Simulation summary

compound	space group	system	method	specific surface energy [J m⁻²]
tetragonal Ac1 In2 Ir2(213) surface	I4/mmm	-	r²SCAN+rVV10	1.35
PtAg3	Pm-3m	(111) surface	r2SCAN	1.08
orthorhombic Cd4 Se1 Te3(122) surface	Pmm2	-	r²SCAN+rVV10	0.39
Pb2MoO5	C2/m	(001) surface	r2SCAN	0.38